DFT results

Calculations on the MoO + H⁻ channel of DEA to gaseous Mo(O)H with B2GP-PLYP-D3(BJ)//ωB97X-D3(BJ) (remark: not checked against measurements) yield a reaction threshold energy from thermochemistry at 0 K of 2.42 eV. Calculations on gaseous Hf(NMe2)3(SH) with PBE0-D3(BJ) yield an electric dipole moment of 2.93 D, a HOMO level of -6.24 eV, a computed energy difference between the LUMO and the HOMO of 5.85 eV, a zero-point vibrational energy of 663.5 kJ mol⁻¹, a S°_298 of 586 J/(mol K) and a harmonic ν̃ of the most intense IR band of 2973 1/cm.